Computed values

An H atom (neighbours Ga at 1.62 Å (which has 3 O), In at 2.19 Å (3 O); nearest O at 2.70 and 2.83 Å) at an O vacancy holding one H (charge 0; as H on metal; the missing O was bonded to 1 In, 1 Ga and 1 Zn; nearest metals In at 1.8 Å, Zn at 2.0 Å, Ga at 2.3 Å, In at 3.7 Å and Zn at 4.1 Å) in amorphous InGaZnO4 of low density (4.75 g/cm³) was studied in DFT-r2SCAN (remark: a learned potential made the glass; this form is never the stable one in HSE06), where its s-channel spin population in the atom's projector augmented-wave sphere equals 0.029 electrons.